Calculated properties

## S7SeTa2W2 (space group P3m1)
rVV10 results
remark: without LO-TO splitting
highest zone-center phonon frequency: 373 cm-1

## TiV4Zr (space group F-43m)
HSE06 results
formation energy: 0.1 eV/atom

## LiHfRhSi (space group F-43m)
PBEsol results
lowest optical phonon at the zone centre (negative if imaginary): 195.5 cm⁻¹
mean electronic relative permittivity: 16.43
long-wavelength refractive index (mean over directions): 4.053
birefringence (extraordinary less ordinary index): 0.000

## AgCuAsO4 (space group I-4), +1.5% shear strain between [100] and [001]
HSE06 results
remark: doubtful: it relaxed to a cell whose proportions differ from the given one's by over 8%; without LO-TO splitting
highest zone-center phonon frequency: 835 cm-1

## I6SnZr (space group R-3)
r²SCAN+D3(BJ) results
lowest optical phonon at the zone centre (negative if imaginary): 30.70 cm⁻¹
mean electronic relative permittivity: 7.594
long-wavelength refractive index (mean over directions): 2.756

## Al2BAs2Sb (space group Imm2)
LDA results
mean electron effective mass: 0.33 m_e

## Mg3BN3 (space group P4/mmm), +3% biaxial strain in the (001) plane, other dimensions held
HSE06 results
lowest optical phonon at the zone centre (negative if imaginary): 152.9 cm⁻¹

## CaCu2Zn3 (space group P6/mmm)
PBEsol results
volume: 16 Å³/atom

## MgP2Sn (space group I-42d), +2.4% uniaxial strain parallel to [110]
r2SCAN results
lowest optical phonon at the zone centre (negative if imaginary): 91.80 cm⁻¹
mean electronic relative permittivity: 8.154
long-wavelength refractive index (mean over directions): 2.855

## Ag2Al3Ni (space group P4/mmm)
HSE06 results
volume: 15 Å³/atom

## Al6LuTi (space group P-6m2)
r2SCAN results
phonon-limited resistivity at 300 K: 47 μΩ cm

## AgAu2Zn (space group P4/mmm)
r2SCAN results
lattice constant a: 3.023 Å
lattice constant c: 7.230 Å
density: 14.26 g/cm³
mean distance to the nearest neighbour: 2.748 Å

## AuCo (space group P4/nmm)
LDA results
net magnetic moment: 0.8 μB/atom

## SrCdBiF (space group P4/nmm), +1% uniaxial strain along [110]
PET-OMat-S (machine-learned potential) results
lowest optical phonon at the zone centre (negative if imaginary): 41.83 cm⁻¹

## AuNbTi (space group P4/nmm)
SevenNet-l3i5 (machine-learned potential) results
shear modulus (Hill average): 20.11 GPa
Young's modulus (Hill average): 57.45 GPa
elastic constant C11: 147.9 GPa
elastic constant C12: 116.0 GPa
elastic constant C13: 132.6 GPa
elastic constant C33: 175.1 GPa

## AsNa3Sb2Sr3 (space group P-62m), at a pressure of 4.5 GPa
HSE06 results
lowest optical phonon at the zone centre (negative if imaginary): 96.21 cm⁻¹

## CdI6Sr2 (space group C2/m)
rVV10 results
volume: 42 Å³/atom

## Al3Pd2RuZr3 (space group P-62m)
PBEsol results
remark: without LO-TO splitting
highest zone-center phonon frequency: 378 cm-1

## Rh2SiSn3 (space group Fmm2)
r2SCAN results
lowest optical phonon at the zone centre (negative if imaginary): 25.13 cm⁻¹

## EuLaPd2Sb2 (space group P-3m1)
PBEsol+U results
net magnetic moment: 1.2 μB/atom

## Mn6InGaC2 (space group Fm-3m)
HSE06 results
net magnetic moment: 2.4 μB/atom

## Co2Si3 (space group P-3m1)
revTPSS results
volume: 12 Å³/atom

## Ga2Te3 (space group I41md), +0.75% biaxial strain in the (001) plane
optPBE-vdW results
energy relative to the unstrained cell: 0.603 meV/atom
mean in-plane stress, positive in tension: 0.390 GPa

## O6TeTiZn (space group P312)
r2SCAN results
remark: without LO-TO splitting
highest zone-center phonon frequency: 682 cm-1